Simulation summary

DFT-PBEsol run on LiVF₆ [C2/m], O_F (site 2 of 2), 2.78% O finished: total spin magnetic moment of the cell = 1 μ_B, maximum site-projected spin moment = 0.783 μ_B
r2SCAN+D3(BJ) run on Hf₂ZrSnS₈ [Pm], two-dimensional crystal, 1 layer finished: conduction-band effective mass = 0.35 m₀
PBEsol+SOC run on NdTlS₂ [R3̄m], (112̄0) facet, 4.1 Å film finished: magnetic moment per atom = 0.74 μB/atom
MEAM (force field) run on Co₃Pd [P6₃/mmc], (0001) facet, 8.2 Å film finished: E_surf = 2.03 J/m2